Calculated properties

Crystal & Space group & Case & Method & Remark & Formation energy [eV atom⁻¹] \\
\hline
Sc2PdGa2 & P4/mbm & - & HSE06 & - & -0.86 \\
As$_{3}$Al$_{2}$N$_{3}$P$_{2}$ & Cm & - & PET-OMat-S (machine-learned potential) & - & -0.06 \\
Rb$_{2}$Se$_{5}$ & C2/m & - & RPA@r²SCAN & - & -0.68 \\
Ba2MgP2 & Cmc21 & - & r2SCAN & - & -1.20 \\
PdAu$_{2}$Fe$_{4}$ & Cmmm & - & MS-B86bl & doubtful: it includes the strain energy of another functional's geometry & 0.03 \\
Ti$_{3}$Ni$_{4}$ & I4/mmm & - & PBEsol & - & -0.36 \\
Ir$_{2}$PbB$_{2}$ & I4/mmm & - & OFR2 & - & 0.02 \\
Ir$_{2}$As$_{5}$O$_{12}$ & C2/m & - & PBEsol & - & -0.91 \\
CuLaOTe & P4/nmm & - & PBEsol & - & -1.91 \\
Sr2CuSb2O8 & C2/m & - & rSCAN & doubtful: it includes the strain energy of another functional's geometry & -1.85 \\
TaFe$_{6}$Ga & P4/mmm & - & PBEsol & - & -0.09 \\
LiGeP & R3m & - & PBEsol & - & -0.33 \\
Fe$_{2}$Pd$_{3}$Au & P4/mmm & ferromagnetic configuration & PBEsol & - & -0.06 \\
C$_{6}$H$_{11}$NO$_{5}$ & P1 & - & SevenNet-l3i5+D3(BJ) (machine-learned potential) & - & -0.55 \\
Hf2CrNi & P4/mmm & - & OFR2 & - & -0.18 \\
ordered VSe$_{0.25}$Te$_{1.75}$ & P3m1 & - & LDA & doubtful: it includes the strain energy of another functional's geometry & -0.32 \\